Task: estimate the ωB97M-V//ωB97X-D3(BJ) result for gaseous CrO(OH) (name: hydroxooxochromium) (remark: spin-contaminated).
Answer: Cr 3d character of the orbital vacated on vertical ionization 39 %, Cr 4s character of the orbital vacated on vertical ionization 28 %, O 2p character of the orbital vacated on vertical ionization 27 %, fraction of the vertically ionized orbital outside the occupied free-atom shells 6 % and √⟨r²⟩ of the orbital emptied upon vertical ionization 1.4 Å

Q: What does ωB97M-V//ωB97X-D3(BJ) give for gaseous CrF3 (name: chromium trifluoride)?
A: The Cr 3d character of the orbital vacated on vertical ionization is 77 %, the F 2p character of the orbital vacated on vertical ionization is 10 %, the Cr 4s character of the orbital vacated on vertical ionization is 8 %, the fraction of the vertically ionized orbital outside the occupied free-atom shells is 4 % and the √⟨r²⟩ of the orbital emptied upon vertical ionization is 1.0 Å.